Calculated properties

Q: What does r2SCAN+U give for triclinic LuCuO3 in P-1?
A: The shear modulus μ is 67 GPa and the elastic modulus is 176 GPa.

Q: What does r2SCAN give for tetragonal BPS4 in I-4?
A: The shear modulus μ is 31 GPa and the elastic modulus is 76 GPa.

Q: What does r2SCAN give for tetragonal LaCoC in P42/mmc?
A: The shear modulus μ is 48 GPa and the elastic modulus is 127 GPa.

Task: estimate the r2SCAN result for trigonal Fe4Ga2O9 in P-3c1.
Answer: shear modulus μ 88 GPa and elastic modulus 234 GPa